## trigonal Mg₃Sb₂
HSEsol results
ΔH_f: -0.49 eV/atom
measured: formation enthalpy -300 kJ/mol (hexagonal, 298 K)

## rhombohedral Fe₂NiIrPt (space group #160)
r²SCAN results
highest magnetic moment on any atom: 3.23 μB
μ_0M_s: 1.51 T
absolute spin polarisation at the Fermi level: 47 %
energy of the lowest non-ferromagnetic order relative to the ferromagnetic state: 70.4 meV per magnetic atom

## trigonal CaMg₄ZnP₄ (space group #156)
an optimally tuned hybrid (PBE-based) results
tuned fraction of short-range exact exchange: 28.6 %
Wannier function spread (tuning orbital): 3.03 Å²

## monoclinic LiZn₂BO₄ (space group #7)
PBEsol results
crystal density: 4.73 g/cm3